LDA run on Zn and Hf co-doped wurtzite GaN (8.33% and 8.33% of cation sites, respectively), (0001) film, +2% biaxial strain, one Ga₄₀Zn₄Hf₄N₄₈ SQS, single-domain (remark: the same calculation in r2SCAN+rVV10 missed its lab check) finished: d33,eff of a clamped film along the film normal = 5.23 pm/V
rev-vdW-DF2 run on reaction HI* → H* + I* on Rh(111) precovered with 1.9 acac per nm², 1.57 nm² cell, acac: acetylacetonate (remark: this method missed its lab check on clean surfaces' barriers; any barrier to entering the layer is left out; the saddle is mainly another motion than the bond's breaking) finished: saddle-point energy with respect to the gaseous reactant = -0.63 eV
HSE run on O_i near the a-Al₂O₃/a-InGa₃Zn₂O₈ interface, d = 5.8 Å from interface 1 into the a-InGa₃Zn₂O₈, bonded to 1 O (charge +2), bonded to 1 Ga, 2 In and 1 Zn (charge -2) (remark: one site in one model; a metastable level; the glass itself may hold the carrier; the defect moves or rebonds away from this site; its depth differs with its charge; this method missed its lab check) finished: (0/-1) charge transition level above the a-InGa₃Zn₂O₈ VBM = 2.23 eV, E_CBM(a-InGa₃Zn₂O₈) − ε(0/-1) = 0.63 eV, (0/-1) charge transition level above the a-Al₂O₃ VBM = 1.81 eV, E_CBM(a-Al₂O₃) − ε(0/-1) = 3.62 eV
LAK on r2SCAN geometries run on non-crystalline In–Ga–Zn oxide with [In]:[Ga]:[Zn] = 1:1:2, Zn atom (bonded to 4 O; 3.51 Å from the defect) at an O vacancy (charge 0; the missing O was bonded to 1 Ga and 3 Zn; nearest metals Ga at 1.4 Å, Zn at 1.7 Å, Zn at 1.7 Å, Zn at 2.3 Å and Zn at 3.3 Å) (remark: such values missed their lab check; a learned potential made the glass) finished: electric quadrupole interaction constant C_Q(⁶⁷Zn) = 19.8 MHz